Compound  Space group  Case  Method  Remark  Result
CaO2  Cmcm  -3% biaxial strain in the (001) plane  r2SCAN meta-GGA  -  energy relative to the unstrained cell 16.41 meV/atom; mean in-plane stress, positive in tension -6.322 GPa
AlN  Fm-3m  -1% biaxial strain in the (110) plane  DFT (PBEsol)  -  energy relative to the unstrained cell 3.714 meV/atom; mean in-plane stress, positive in tension -7.102 GPa
Ba5P4  Cmce  +3% biaxial strain in the (001) plane  vdW-DF2  -  energy relative to the unstrained cell 12.82 meV/atom; mean in-plane stress, positive in tension 1.915 GPa
NaCuC2  P4/mmm  +1% biaxial strain in the (110) plane  vdW-DF-cx  -  energy relative to the unstrained cell 2.376 meV/atom; mean in-plane stress, positive in tension 2.271 GPa
BaPbI  R-3m  under uniaxial strain of +3% in the [11-20] direction  r²SCAN+D3(BJ)  -  energy relative to the unstrained cell 2.795 meV/atom; uniaxial stress, positive in tension 0.678 GPa
LiCa2PSe  P4/mmm  -4.5% biaxial strain in the (001) plane  LAK  -  energy relative to the unstrained cell 52.37 meV/atom; mean in-plane stress, positive in tension -7.640 GPa
GaPO4  I-4  ε = +1.5% along [110], all other strain components zero  PBEsol+D3  doubtful: it relaxed to a cell whose proportions differ from the given one's by over 8%  energy relative to the unstrained cell 0.384 meV/atom; uniaxial stress, positive in tension 0.589 GPa
antiperovskite Sr3PbO  Pm-3m  -1% biaxial strain in the (110) plane  r2SCAN meta-GGA  -  energy relative to the unstrained cell 1.915 meV/atom; mean in-plane stress, positive in tension -1.116 GPa